First-principles data

Task: estimate the r²SCAN result for U2Pt2Sn (P4/mbm).
Answer: formation energy -0.83 eV atom⁻¹

Q: What does HSE give for YCuTe2 (P3m1)?
A: The computed minimum vertical gap between the valence and conduction bands is 2.12 eV.

Q: What does r2SCAN+rVV10 give for rhombohedral IrTe6Cl3 (R-3c)?
A: The computed bandgap energy is 0.20 eV.

Q: What does r2SCANh give for monoclinic ordered SiSe0.5S1.5 (Cm)?
A: The computed minimum vertical gap between the valence and conduction bands is 4.03 eV, the density is 2.26 g/cc and the formation energy with respect to competing phases is 2 meV atom⁻¹.

Task: estimate the GGA-PBE result for tetragonal BeLi2S2 (P-4m2).
Answer: density 1.97 g/cc, formation energy with respect to competing phases 184 meV atom⁻¹ and atomisation energy per atom 3.67 eV atom⁻¹

Q: What does r²SCAN give for cubic RhWTa2 (Fm-3m)?
A: The total magnetic moment per atom is 0.00 Bohr magnetons per atom.

Q: What does r2SCAN+U give for triclinic VFe3O6 (P1)?
A: The total magnetic moment per atom is 0.00 Bohr magnetons per atom.

Task: estimate the r²SCAN result for tetragonal Cr5CuS8 (I-4m2).
Answer: mean atomic volume 17.6 Å³/atom

Task: estimate the r²SCAN result for Sr4FeOSe4 (R-3m).
Answer: density 4.63 g/cc, formation energy with respect to competing phases 97 meV atom⁻¹ and atomisation energy per atom 4.57 eV atom⁻¹

Task: estimate the r2SCAN+rVV10 result for monoclinic Sn2Zr5Te3S9 (Pm) (spin polarisation off).
Answer: computed bandgap energy 0.51 eV

Task: estimate the GGA-PBE result for hexagonal OsCs2O5 (P6_3/mmc) (spin polarisation off).
Answer: density 4.75 g/cc and atomisation energy per atom 4.59 eV atom⁻¹

Q: What does r2SCAN+U give for LiFeO2 (Pbcn)?
A: The density is 4.57 g/cc and the formation energy with respect to competing phases is 74 meV atom⁻¹.
When LiFeO2 (cubic, Fm-3m) is measured, the density is 4.368 g/cm³ (single crystal).

Q: What does r²SCAN give for Ca(ClO4)2 (I-4m2)?
A: The density is 2.65 g/cc, the formation energy with respect to competing phases is 103 meV atom⁻¹ and the atomisation energy per atom is 3.16 eV atom⁻¹.
As measured, Ca(ClO4)2 (Pbca) has a density of 2.65 g/cm³ (298 K).

Task: estimate the r²SCAN result for monoclinic Ag3Rb3F13 (C2/m).
Answer: formation energy -1.81 eV atom⁻¹

Q: What does r²SCAN give for cubic IrBaP (P2_13)?
A: The density is 8.71 g/cc, the atomisation energy per atom is 5.27 eV atom⁻¹ and the N(E_F) is 0.28 per eV per atom.

Task: estimate the r2SCAN+D4 result for orthorhombic (C2H8N)2(Br2)Br2 (Pbam).
Answer: total magnetic moment per atom 0.00 Bohr magnetons per atom